| compound | case | theory | zero-point correction to the co-adsorption energy of both molecules before reaction [eV] | zero-point correction to the reaction energy (from the separated reactants to the separated products) [eV] |
|---|---|---|---|---|
| β-Si3N4(0001) with 6.0 NH and 6.0 Si-H per nm² | etch step (*N)2(*NH)SiH + HF(g) + NH3(g) → (*N)2(*NH)SiF + H2(g) + NH3(g) (HF replacing H, with NH3 as the proton's relay), 1.50 nm² cell | r2SCAN+rVV10 | 0.16 | -0.14 |